Formula  Symmetry  Case  Theory  Remark  Result
amorphous In-Ga-Zn oxide (In:Ga:Zn = 2:2:1)  -  Ga atom (bonded to 4 O at 1.83 to 1.86 Å) (the 2nd highest in coupling of 3 such), defect-free, quenched sample 8  DFT (r2SCAN)  such values missed their lab check; a learned potential made the glass  ⁷¹Ga quadrupole coupling constant (C_Q) 6.3 MHz; ηQ 0.72
magnesium- and niobium-codoped wurtzite GaN, with 16.7% and 8.33% of cation sites occupied, respectively  -  σ = 0, single SQS configuration, Ga36Mg8Nb4N48  HSE06 on r²SCAN+rVV10 geometries  this method missed its lab check  calculated band gap (counting any defect levels) 2.7 eV
monoclinic HfO2  P21/c  C_O-H_i, defect charge +3, O site with CN = 3, host d(O–Hf) = 2.04–2.14 Å  DFT (r2SCAN)  -  Bader charge of one O atom 2.8 Å from the defect center -1.35 e; O Bader charge (mean of 2 atoms, 2.9 Å from defect centre) -1.33 e; Bader charge of one Hf atom 3.1 Å from the defect center 2.65 e; Bader charge of one Hf atom 3.2 Å from the defect center 2.62 e; O Bader charge (mean of 2 atoms, 3.3 Å from defect centre) -1.29 e; Bader charge of one Hf atom 3.9 Å from the defect center 2.66 e
Si-doped monoclinic HfO2 (P21/c) with 6.25% of cation sites substituted  -  coherent with the (111) plane of the polar phase at +1% biaxial strain, in its own most stable orientation, one SQS supercell (Hf30Si2O64)  r²SCAN+rVV10  the monoclinic phase is strongly distorted  unit-cell volume per cation site 34.71 Å3; mean biaxial stress (tension positive) 4.7 GPa